According to PBEsol+D3(BJ), the (110) surface of zinc-blende AlAs (F-43m) (12.2 Å film) has an ionization potential of 5.27 eV. Experiment gives AlAs (F-43m) an ionisation energy of 6 eV. At the DFT-PBE level, FLi4N(001) (I4_1/a, #88) (slab thickness = 7.4 Å) shows an electron affinity of 1.54 eV. According to optB88-vdW, a sheet of Hf2ZrS4Te2 (C2/m) (2 layers) has an ionization potential of 5.70 eV. At the DFT-PBEsol level, AlNi2Y2 (Immm, #71) shows a density of states within about 0.2 eV of the Fermi level of 0.737 states/eV per atom.